r2SCAN+rVV10 predicts that a single magnesium atom on the (110) face of aluminum has a distance to the nearest Al atom (at the easiest hop's saddle) of 2.70 Å, a height above the clean surface's outermost atom (at the easiest hop's saddle) of 1.73 Å, a Bader charge (at the easiest hop's saddle) of 1.01 e and a magnitude of its Hirshfeld spin moment (at the easiest hop's saddle) of 0.00 μB.